* Al2Ag2Sr (P4/nmm), (110) face, 6.6 Å slab: DFT-r2SCAN computed bandgap 0.00 eV
* CuNiLaCa (Amm2): SevenNet-l3i5 (machine-learned potential) ΔE_f -0.24 eV/atom